Simulation summary

Formula, Space group, Case, Theory, Remark, Result
amorphous HfO2 with 6.7 OH per nm², -, "bis(ethylcyclopentadienyl)ruthenium adsorbed on a full inhibitor layer of acetylacetone (enol) (bound by Hacac + OH* → C5H7O2* + H2O; 3.3 per nm²), less one molecule per cell,, 1.19 nm² cell", rev-vdW-DF2//r²SCAN+rVV10, not checked against measurements; crowded by its periodic images; one patch of a glass that a learned potential made, molecular adsorption energy (negative if bound) -0.71 eV
Mo((CH3)3CN)2(N(CH3)2) adsorbed on Mo(110), -, -, RPBE//rev-vdW-DF2, the same calculation in rev-vdW-DF2 missed its lab check, "reaction energy to form it from solid molybdenum and gaseous CH4, NH3 and H2 9.59 eV"
gaseous GeHF2, -, name: difluorogermyl radical, ωB97X-D3(BJ), -, Hirshfeld partial charge on germanium 0.49 e; Hirshfeld partial charge on hydrogen -0.02 e; per-atom F Hirshfeld charge -0.24 e; Hirshfeld spin density on Ge 0.70; Hirshfeld spin density on H 0.15; unpaired spin population on each fluorine from Hirshfeld analysis 0.07
rutile GeO2, -, P_i center, r2SCAN meta-GGA, -, Bader charge of the P atom in charge state +5 3.87 e; Bader charge of the P atom in charge state +3 2.75 e
β-Si3N4, -, "Ge_Si–V_N complex, charge 0, spin 1/2, on the N site with 3 Si at a mean 1.73 Å, about Cs symmetry, nucleus: N with 3 Si at 1.71 to 1.72 Å, 4.69 Å from the atom with the most spin", HSE06 hybrid DFT, -, ¹⁴N principal hyperfine coupling constant (smallest in magnitude) 19.3 MHz; intermediate-magnitude principal value of the ¹⁴N hyperfine tensor 19.6 MHz; ¹⁴N HFC tensor principal value of greatest magnitude 32.2 MHz; core-polarization contribution to the ¹⁴N isotropic hyperfine coupling constant -3.86 MHz
Ru(0001) + 6.0 Cl nm⁻² (terrace), -, "etch step *RuO + *Cl → RuOCl(g) (the Ru is an adatom, and takes Cl from the terrace), 1.01 nm² cell", RPBE//r²SCAN+rVV10, not checked against measurements; other bonds change too, barrier height measured from the initial state of the reaction path -0.01 eV
hydroxylated low-cristobalite SiO2(101) with 4.9 non-geminal silanols per nm², -, "etch step (*O)3Si(OH) + FNO(g) → (*O)3SiF + OH(NO)(g) (FNO replacing OH), 1.63 nm² cell", transition-state theory on ωB97M-V//r²SCAN+rVV10, r2SCAN+rVV10 missed its lab check on barriers; a lower path may exist, "log10 of the pseudo-first-order rate constant in s⁻¹ per free site, from the gas at 1 Torr and 25 °C -5.8; log10 of the pseudo-first-order rate constant in s⁻¹ per free site, from the gas at 1 Torr and 250 °C -3.0; log10 of the pseudo-first-order rate constant in s⁻¹ per free site, from the gas at 1 Torr and 600 °C -1.3; log10 of the first-order rate constant in s⁻¹ for reaction of the adsorbed reactant at 25 °C -0.9; log10 of the first-order rate constant in s⁻¹ for reaction of the adsorbed reactant at 250 °C 4.5; log10 of the first-order rate constant in s⁻¹ for reaction of the adsorbed reactant at 600 °C 7.4"
"atomic H adsorbed on hydroxylated tetragonal SrTiO3(001), SrO-ended, with 3.3 OH that bridge two Sr and 3.3 lattice OH per nm²", -, coverage 0.83 per nm², r²SCAN+rVV10, "the program warned about an electronic state; a self-trapped state could be lower; the gap nearly closes, so it's sensitive to the cell and method; the real surface's reconstruction is left out; the surface is metastable, as it has a lower form", "net charge of the adsorbed species by Bader partitioning 0.59 e; adsorption-induced change in vacuum level, ΔE_vac -0.08 eV; absolute Hirshfeld spin moment of the adsorbate 0.00 Bohr magnetons"
O at the Rh(111)/bcc Ta(110) coincidence interface, -, "one solute atom per 0.75 nm², matched at 6:5 surface cells, rotated by 19.5°, Ta strained by -0.4% and -2.4%", DFT (PBEsol), "the same calculation in r2SCAN missed its lab check; an idealized interface, with no sites tried inside the Ta; the conductor would break within itself first", "Rice-Wang embrittlement energy per solute atom, signed negative for embrittlers and positive for cohesion enhancers, solute ending up on the Ta fracture surface -1.49 eV"
the first intermediate in the aqueous cleavage of the Si-Si bond of Si(SiH3)(SnH3)(OH)-SiH3 (a cluster model of SiGeSn) by OH⁻, -, "3 further explicit waters, etchant at 1 mol/L, associative path; at this point: adduct", B3LYP-D4/C-PCM, -, distance between the central Si and the leaving Si 2.355 Å
Ti-doped polar orthorhombic HfO2 (Pca2₁) with Ti on 6.25% of cation sites, -, "(111) film at 0% biaxial strain, one quasi-random Hf30Ti2O64 cell, single domain, axis 1 the long one and 3 along the polarization as counted from fluorite", r2SCAN meta-GGA, not checked against measurements, C44 93 GPa; C55 82 GPa; C66 131 GPa
a free-standing (111) film of 3 cation layers cut from monoclinic (P21/c) ZrO2, -, with 4 × (O replaced by 2 F) on each face per 49 Å² cell, one-shot HSE06 on r²SCAN+rVV10 orbitals and geometries, not checked against measurements, "surface energy σ (mean of both faces, relative to the crystal and free HF and H2O at 0 K) -0.8 J/m^2; E_form referenced to monoclinic P21/c bulk and free molecular HF and H2O at 0 K -387.4 meV per cation; substitution energy per O replaced with 2 F, relative to the clean slab, with HF as reactant and H2O as by-product (negative if exothermic) -1.528 eV; ionisation potential shift relative to the clean slab (measured from the bulk valence band maximum, averaged over the two faces) 2.37 eV"
surface reaction Al(CH3)ClF* → Al(CH3)F* + Cl* on the Al-terminated γ-TiAl(110) surface, -, -, rev-vdW-DF2, this method missed its lab check, activation energy from the adsorbed reactant 0.25 eV; E_TS relative to the gas-phase reactant -1.56 eV
H-passivated Si(100)-2×1 surface made up of H–Si–Si–H dimers, -, "band of the antisymmetric Ru-C stretch of CH bonded to two C and Ru (mixed with the skeletal bend at CH bonded to two C and Ru; one mode per cell) at the reacting site after the step Si-H* + RuCp2 → Si-Ru(C5H5)* + CpH, 1.2 nm² cell", rev-vdW-DF2, the product may have lower forms, harmonic frequency 373 cm-1
the reaction SiH3SiHSiH3* → SiH3SiH* + SiH3* on Si/Ti-terminated C54-TiSi2(131) (axes a < b < c), -, -, harmonic transition-state theory on r²SCAN+rVV10//rev-vdW-DF2, "the same calculation in rev-vdW-DF2 missed its lab check on barriers; the saddle has no imaginary mode on a rigid slab; the barrier may be too low, as DFT didn't follow the whole path", log10 of the forward rate constant in s⁻¹ at 200 °C 12.3; log10 of the forward rate constant in s⁻¹ at 300 °C 12.4; log10 of the forward rate constant in s⁻¹ at 400 °C 12.4
H3PO4 + Ge(OH)3(OSiH3) → P(O)(OH)2(OGe(OH)3) + SiH3(OH) in water, -, "undissociated molecules at 1 mol/L in pure water, no explicit solvent", ωB97M-V/C-PCM//B3LYP-D4, checked against only a few measurements, free-energy change ΔG from reactants to products at 25 °C 9.4 kJ mol⁻¹
amorphous InGaZnO4, -, "Zn atom (with a share of the trapped electrons; neighbours O at 1.99, 2.02, 2.04 and 2.19 Å; nearest metal In at 2.73 Å; 2.15 Å from the defect) at an O vacancy (charge 0; the missing O was bonded to 2 In, 1 Ga and 1 Zn; nearest metals In at 2.1 Å, Zn at 2.2 Å, In at 2.3 Å, Ga at 2.4 Å and Zn at 3.3 Å)", r2SCAN meta-GGA, not checked against measurements; a learned potential made the glass; with the core hole its sign may differ, "Zn 1s binding energy shift in the initial-state approximation, relative to the Zn mean in the pristine film 0.37 eV; Zn 1s BE shift (initial state only, same atom, defective minus pristine) 0.86 eV"
amorphous Ga-Zn mixed oxide with a molar Ga-to-Zn ratio of 1:1, -, "O atom (bonded to 1 Ga and 3 Zn; 2.93 Å from the defect) at an O vacancy (charge 0; the missing O was bonded to 2 Ga and 2 Zn; nearest metals Ga at 1.4 Å, Ga at 1.6 Å, Zn at 2.3 Å, Zn at 2.8 Å and Zn at 2.9 Å)", r2SCAN meta-GGA, not checked against measurements; a learned potential made the glass; with the core hole its sign may differ, "O 1s binding energy shift in the initial-state approximation, relative to the O mean in the pristine film 0.32 eV; O 1s BE shift (initial state only, same atom, defective minus pristine) 0.12 eV"
"bare NiSi(010), in the setting Pnma, whose b is the shortest axis", -, "Cl atom (in CH3AlCl; bonded to Al, and to Ni of the surface) of reacted AlMe2Cl (split into CH3AlCl (on Ni and Si) and CH3 (on Si)), coverage 0.89 per nm²", RPBE ΔSCF on r²SCAN+rVV10 geometries, "not checked against measurements; the thin slab distorts; the surface is metastable, as it has a lower form; other products may be lower", "core-level Cl 2p3/2 binding-energy shift (relative to Cl bonded to Al in gaseous AlMe2Cl, after adding the adsorbate-free surface's work function) -1.89 eV"
β-Ga2O3, C2/m, "C on O's site next to interstitial H, charge +1, at a 3-fold site of O, C1 symmetry, atom: the defect's C, with 1 O and 3 Ga as neighbours", r2SCAN meta-GGA, -, "ω_E (stiffest axis, all other atoms clamped) 798 cm-1; middle principal Einstein frequency of the atom with the rest of the lattice held fixed 734 cm-1; Einstein-oscillator wavenumber ν̃_E for one atom vibrating along its axis of smallest force constant in an otherwise rigid lattice 577 cm-1"
SiF4 adsorbed on bare AlN(10-10), -, "coverage 1.08 per nm², intact", r²SCAN+rVV10, "at best metastable, as a reacted form is lower in r2SCAN+rVV10", "E_def,surf 0.04 eV; adsorbate distortion energy 0.08 eV; interaction term of the adsorption energy, with adsorbate and surface in their deformed geometries -0.88 eV; E_c^nl contribution to E_ads -0.24 eV; zero-point energy change upon adsorption (ΔZPE) 0.02 eV; largest harmonic wavenumber of the adsorbed species 1065 cm-1"
gas-phase reaction Cr(iPr-fmd)3 → Cr(iPr-fmd)2 + iPr-fmd, -, "iPr-fmd: N,N'-diisopropylformamidinato", a collision-limit estimate on ωB97M-V//PBE0-D3(BJ), not checked against measurements, log10 of an upper bound on the high-pressure rate constant in s⁻¹ at 200 °C -8.6; log10 of an upper bound on the high-pressure rate constant in s⁻¹ at 300 °C -3.2; log10 of an upper bound on the high-pressure rate constant in s⁻¹ at 400 °C 0.6
amorphous Ga-Zn mixed oxide with a molar Ga-to-Zn ratio of 5:1, -, "O atom (bonded to 3 Ga; 3.13 Å from the defect) at an O vacancy holding one H (charge +1; as H on metal; the missing O was bonded to 3 Ga; nearest metals Ga at 1.7 Å, Ga at 1.8 Å, Ga at 2.2 Å, Ga at 3.5 Å and Ga at 3.5 Å)", HSE06 on r²SCAN geometries, such values missed their lab check; a learned potential made the glass, ¹⁷O C_Q 5.94 MHz
an isolated pair of neutral Sb and Xe atoms, -, "lowest electronic state found, relative to the separate atoms", scalar-relativistic PBE0, not checked against measurements, V(r = 1.4 Å) 72.02 eV; V(r = 1.5 Å) 51.16 eV; V(r = 1.6 Å) 36.39 eV; V(r = 1.8 Å) 18.35 eV; V(r = 2 Å) 9.270 eV; V(r = 2.2 Å) 4.801 eV
Langmuir–Hinshelwood step cyclo[CCCH2CHCHCCHCH](a) + O(a) → cyclo[CCCHCHCCHCHCH](a) + OH(a) over Rh(111), -, -, optB88-vdW//rev-vdW-DF2, not checked against measurements, reaction energy for separately adsorbed reactants and products -0.03 eV
free-standing (0001)-cut membrane of corundum-structured Al2O3 (R-3c) comprising 7 cationic layers, -, "indexed on a 4.8 × 4.8 × 13.0 Å cell, 2×2 cell, bare, doped with 1 Y for Al per 78 Å² cell, dopants in the outermost cation layer", one-shot HSE06 on r²SCAN+rVV10 orbitals and geometries, the same calculation in r2SCAN+rVV10 missed its lab check, "segregation energy ΔE_seg (zero for Y at the film centre, negative = more stable) -1.966 eV per Y"
aqueous-phase attack of the OH⁻ ion that cleaves the Si–N bond of Si(NH2)2F-NHSiH3 (a cluster representing silicon nitride), -, "2 further explicit waters, etchant at 1 mol/L, associative path", ωB97M-V/SMD//B3LYP-D4, this method missed its lab check; the change with temperature is unreliable; ωB97M-V's Si-N barriers are far below those from measured etch rates, Gibbs free energy of activation ΔG‡ at 80 °C for the greatest climb from the reactants or any previously reached minimum 59.6 kJ mol⁻¹; log10 of the Eyring rate constant per bond (s⁻¹) at 80 °C and 1 M etchant 4.1
"(In,Ta)-codoped HfO2 in the non-polar Pbcn phase, with In on 3.12% and Ta on 3.12% of cation sites", -, "stress-free, one quasi-random Hf30InTaO64 cell", r²SCAN+rVV10, -, "In effective coordination number 5.9; d_mean(In), bond length 2.149 Å; Hf effective coordination number 5.8; d_mean(Hf), bond length 2.080 Å; Ta effective coordination number 5.8; d_mean(Ta), bond length 1.989 Å"
the reaction Ru(PF3)* → Ru* + PF3* on Al-terminated RuAl(100), -, -, rev-vdW-DF2, this method missed its lab check, activation energy from the adsorbed reactant 1.55 eV
Langmuir–Hinshelwood step cyclo[C(CHCH)CCHCHCH](a) + O(a) → cyclo[C(CCH)CCHCHCH](a) + OH(a) over Ir(211), -, -, RPBE//rev-vdW-DF2, not checked against measurements, reaction energy for separately adsorbed reactants and products -0.03 eV
a-Al2O3 between two TaN(001) contacts (4.8 extra O/nm²), -, O atom (bonded to 4 Al at 1.87 to 2.01 Å; 3.8 Å into the amorphous Al2O3 from the electrode's outer plane) in a stack, LAK ΔSCF on r²SCAN geometries, "atoms' shifts narrowly missed their lab check; one small model of the interface; the stack has a lower, rebuilt form; the oxide's binding energies are probably too high", "binding energy of the oxygen 1s core level from the Fermi energy, calibrated using one experimental line 533.56 eV"
Y-doped polar orthorhombic HfO2 (Pca2₁) with Y on 6.25% of cation sites and charge-compensating vacancies on 1.56% of O sites, -, "(001) film at -2% biaxial strain, one quasi-random Hf30Y2O63 cell", HSE06 on r²SCAN+rVV10 geometries, not checked against measurements, calculated bandgap energy (counting any defect levels) 4.9 eV